Calculated properties

At the r2SCAN+rVV10 with HSE06 band edges level, Sb$_\text{Ge}$ in β-germanium disulfide (site 4e, (x, y, z) = (0.34, 0.5, 0.7), μ limit with the lowest defect E$_{form}$) shows a formation energy with Fermi level in mid gap of 1.16 eV.